Compound & Symmetry & Method & N(E) within ~0.4 eV of E$_F$ [states/eV per atom] \\
\hline
gallium aluminum antimonide (Ga$_2$AlSb$_3$) & F222 & HISS & 0.295 \\
yttrium hafnium antimonide (YHfSb) & I4/mmm & WC & 0.910 \\